gas-phase dissociative electron attachment e⁻ + Hf(NMe2)3(OEt) → Hf(NMe2)3⁻ + OEt; PBE0-D3(BJ)//ωB97X-D3(BJ) (remark: not checked against measurements; a structure keeps a stray imaginary mode); thermochemical reaction threshold ΔE(0 K): 4.94 eV
monoclinic HfO<sub>2</sub> (P2<sub>1</sub>/c, #14), Sn<sub>Hf</sub>, charge +1, spin 1/2, about C1 symmetry, nucleus: Hf with 7 O at 2.03 to 2.21 Å, 2.17 Å from the atom with the most spin; DD-PBE0 on HSE06 geometries (remark: the isotropic part lacks core polarization); isotropic hyperfine coupling constant of ¹⁷⁷Hf: -16.0 MHz; dipolar ¹⁷⁷Hf hyperfine coupling constant T (A∥ = a<sub>iso</sub> + 2T): -0.66 MHz
gas-phase reaction SiMe3(NC4H8) + NH3 → SiMe2(NH2)(NC4H8) + CH4, NC4H8: pyrrolidino; transition-state theory on CCSD(T)//PBE0-D3(BJ) (remark: not checked against measurements; the barrier from the reactants' complex may be much higher); log10(k′/s⁻¹), with k′ the pseudo-first-order rate constant at 100 Pa co-reactant and 200 °C: -21.7; log10(k′/s⁻¹), with k′ the pseudo-first-order rate constant at 100 Pa co-reactant and 300 °C: -17.6; log10(k′/s⁻¹), with k′ the pseudo-first-order rate constant at 100 Pa co-reactant and 400 °C: -14.6
ZnSe, H<sub>i</sub>, most stable geometry for each charge state; r²SCAN (remark: not checked against measurements); minimum principal component of the elastic dipole tensor, charge state +1, Fermi level at the valence band maximum (positive for expansion): 5.4 eV; middle eigenvalue of the elastic dipole tensor, charge state +1, E<sub>F</sub> at the valence band maximum (positive for lattice expansion): 5.4 eV; highest principal component of the elastic dipole tensor, P<sub>max</sub> (charge state +1, Fermi level at the valence band maximum, positive for expansion of the host): 7.8 eV
β-Si3N4(0001) with 6.0 NH2 and 6.0 NH per nm², N atom (in BClH2N; bonded to 2 H and B; donating an H bond to N) of the adsorbed product of the step N-BCl2* + NH3 → N-BCl(NH2)* + HCl (earlier: BCl3 binds at N-H and loses Cl as HCl), coverage 0.67 per nm²; r2SCAN+rVV10 (remark: the product may have lower forms); minimum bond distance r<sub>min</sub>(N–H): 1.00 angstrom; largest bond length d(N–H): 1.02 angstrom; N–B bond length: 1.40 angstrom; H···N distance as donor D in D–H···N: 2.10 angstrom; height z (z = 0 at the top heavy atom of the adsorbate-free surface): 1.9 angstrom
bare Cu(111), ordered monolayer of the phosphonic acid C11H26NO3P (R-PO(OH)2 → RPO3H* + ½ H2, R = 11-aminoundecyl), 3.64 molecules per nm², 1 per cell; rev-vdW-DF2 (remark: not checked against measurements); average reaction energy per adsorbate (uncoated surface and gas as reference, negative = favourable): -2.23 eV; reaction energy per unit area relative to the uncoated surface and gas-phase molecules (negative = favorable): -8.1 eV/nm²; work function of the bare surface: 5.07 eV
zircon-type HfSiO<sub>4</sub>, Al<sub>Si</sub>, charge -1, atom: Si with 4 O at 1.62 to 1.63 Å, 3.6 Å from the defect; HSE06 ΔSCF on r2SCAN geometries (remark: such values missed their lab check; the frozen core may make Si's shifts 10 to 20% too large); Si 2p XPS chemical shift relative to the defect-free host: -0.27 eV
gas-phase dissociative electron attachment e⁻ + Sb(vinyl) → Sb⁻ + C2H3; r2SCAN-D4//ωB97X-D3(BJ) (remark: not checked against measurements); thermochemical reaction threshold ΔE(0 K): 1.33 eV
Mo(110) with adsorbed CH<sub>3</sub>CH<sub>2</sub>C(O)CCHCCHCH; r2SCAN+rVV10//rev-vdW-DF2 (remark: the same calculation in rev-vdW-DF2 missed its lab check); formation energy E<sub>f</sub> with respect to gaseous CH<sub>4</sub>, H<sub>2</sub>O and H<sub>2</sub>: 5.49 eV
first transition state in the aqueous cleavage of the Zr-N bond of Zr(OH)3-NH2 (a cluster model of the oxidised surface of a nitride of Zr) by HF2⁻, 3 further explicit waters, etchant at 1 mol/L, a path on which the metal first binds the new group; at this point: Zr-F forms; ωB97M-V/SMD//B3LYP-D4; Wiberg bond order between the central Zr and the leaving N: 0.32; IAO partial charge of the central Zr: 1.73 e; partial charge on the leaving nitrogen from intrinsic atomic orbital analysis: -0.81 e; Wiberg bond index of the forming Zr–F bond: 0.08
Re adatom on free-standing graphene with a tetravacancy (one C and its three nearest neighbours removed); r2SCAN+rVV10 (remark: this method missed its lab check; a second code binds it more weakly); binding strength at the deepest site, measured from the isolated atom (positive if bound): 6.49 eV
gaseous MoBr, name: molybdenum monobromide; ωB97M-V without VV10//ωB97X-D3(BJ); μ<sub>tot</sub>: 5.04 D
monoclinic InGaZnO<sub>4</sub> (P2/m, #10), Zr<sub>Ga</sub>, Ga and Zn ordered in rows, charge +1, atom: O with 1 Ga at 1.90 Å, 1 Zr at 2.00 Å and 2 Zn at 2.00 to 2.44 Å, 2.0 Å from the defect; HSE06 ΔSCF on r2SCAN geometries (remark: such values missed their lab check); ΔE<sub>B</sub>(O 1s) relative to the same site in the perfect lattice: 0.50 eV; ΔE<sub>B</sub>(O 1s) relative to the perfect-crystal O site average: 0.77 eV
the reaction Mo((CH3)3CN)2(N(CH3)2)2(NH)* → Mo((CH3)3CN)2(N(CH3)2)2* + NH* on Mo/N-terminated β-Mo2N(001); rev-vdW-DF2; Mo–N distance in the transition state, breaking bond: 3.08 angstrom; ν<sub>imag</sub> of the transition state (magnitude, slab frozen): 67 cm^-1; net QTAIM charge on the adsorbate in the transition state: -1.47 e; ΔZPE‡ (forward): -0.05 eV
reaction Si2Cl6* → 2 SiCl3* on Si-terminated C49-TiSi2(021) (axes a < c < b); RPBE//rev-vdW-DF2 (remark: not checked against measurements); reaction energy at infinite separation of the adsorbed species: -0.66 eV
missing N atom near the interface of a Si<sub>4</sub>O<sub>5</sub>N<sub>2</sub> film on Si(001), 0.4 Å deep in the a-Si<sub>4</sub>O<sub>5</sub>N<sub>2</sub> layer measured from interface 1, bonded to 3 Si; r²SCAN (remark: one site in one model; shallow levels aren't counted; the defect moves or rebonds away from this site); stable charge state q for E<sub>F</sub> = E<sub>V</sub> (Si): 1 e; equilibrium defect charge for the Fermi level at E<sub>C</sub> of Si: 0.00 e
zinc-blende GeSi, Zn<sub>Si</sub>, ordered host, defect in charge state -2; PBEsol; Zn-Ge bond length (4 nearest Ge atoms): 2.37 angstrom; spring constant along the Zn–Ge axis for each of the 4 nearest Ge atoms: 6.5 eV/Å²
amorphous indium gallium zinc oxide with an atomic ratio of In:Ga:Zn = 5:1:6, Zn atom (bonded to 4 O; 3.13 Å from the defect) at an O vacancy (charge +2; the missing O was bonded to 3 In and 1 Zn; nearest metals In at 2.4 Å, In at 2.5 Å, Zn at 2.7 Å, In at 2.9 Å and Zn at 3.1 Å); r²SCAN (remark: such values missed their lab check; a learned potential made the glass); QCC C_Q for Zn-67: 16.0 MHz; quadrupolar asymmetry parameter η<sub>Q</sub>: 0.29
SiO2 on Si3N4 (model 2), N atom (bonded to 3 Si at 1.75 to 1.79 Å; 1.8 Å from the defect's centre; 1.3 Å into the amorphous Si3N4 from the interface) at a Si dangling bond (backed by three N) (charge 0; spin moment 1 μB; 2.4 Å into the amorphous Si3N4 from the interface) in a stack; r2SCAN ΔSCF on HSE06 geometries (remark: atoms' shifts narrowly missed their lab check; one small model of the interface; the mean of any spin-split line); ΔBE(N 1s) vs. the interior mean of defect-free amorphous Si<sub>3</sub>N<sub>4</sub>: 0.31 eV
In-Zn-O in the amorphous phase (In:Zn at. ratio 1:2), O atom (bonded to 2 In and 1 Zn; 2.93 Å from the defect) at an O vacancy (charge +2; the missing O was bonded to 3 In and 1 Zn; nearest metals In at 2.3 Å, Zn at 2.5 Å, In at 2.7 Å, In at 3.2 Å and In at 3.3 Å); LAK on r2SCAN geometries (remark: such values missed their lab check; a learned potential made the glass); C_Q (e²qQ/h) of ¹⁷O: -3.21 MHz
alpha-Al<sub>2</sub>O<sub>3</sub> (R-3c, #167), V<sub>O</sub>, charge -1, spin 1/2, about C1 symmetry, nucleus: Al with 5 O at 1.89 to 2.04 Å, with the most spin; r2SCAN on HSE06 geometries (remark: this charge is never the stable one); ²⁷Al quadrupolar coupling constant: -9.29 MHz; local spin population from Voronoi analysis: 0.236 electrons
tetragonal LuAu<sub>4</sub> (I4/m, #87), crystal structure from r2SCAN; LAK + Boltzmann transport with a constant mean free path (remark: the same calculation in r2SCAN missed its lab check); ordinary low-field Hall coefficient R<sub>H</sub> for B ∥ a at 295 K (negative for electrons): 3.66 ×10⁻¹⁰ m³/C; ordinary weak-field Hall coefficient at 295 K with the field along the c axis (negative for electron-like carriers): -0.519 ×10⁻¹⁰ m³/C; ordinary R<sub>H</sub> at 295 K (low-field limit, directional average, negative if electron-like): 2.27 ×10⁻¹⁰ m³/C
Fe single atom on defective free-standing 1H-MoS<sub>2</sub> monolayer with one missing Mo atom; rev-vdW-DF2 on r2SCAN+rVV10 geometries (remark: the same calculation in r2SCAN+rVV10 missed its lab check); binding strength at the deepest site, measured from the isolated atom (positive if bound): 9.19 eV; relative energy of the deepest site (zero: adatom on pristine sheet): -6.90 eV
(001)-oriented silicon with a clean 2×1 surface, reaction SnCl2(g) → SnCl2* (addition to dangling bonds; the Sn atom bridges the two sites) at neighbouring atoms of two dimers in one row (bare Si and bare Si), 2.36 nm² surface cell; HSE06-D3(BJ)//r2SCAN+rVV10 (remark: its k-points omit Γ, so the gap may be too wide); calculated thin-slab E<sub>g</sub> including surface states prior to reaction: 0.94 eV; highest occupied level of the slab relative to the vacuum level before the reaction: -5.50 eV; E<sub>LUMO</sub> − E<sub>vac</sub> of the slab before reaction: -4.56 eV